Q: What does r2SCAN+rVV10 give for a freestanding (-101)-oriented monoclinic ZrO2 (P21/c) thin film with a thickness of 6 cation layers (bare) (remark: not checked against measurements)?
A: The surface stress σ_s parallel to the 5.23 Å side of the cell (+ tensile, − compressive) is -3.59 N/m, the τ_⊥ (surface stress normal to the 5.23 Å cell edge, tension positive) is 1.12 N/m and the surface shear stress magnitude along the 5.23 Å cell vector is 0.02 N/m.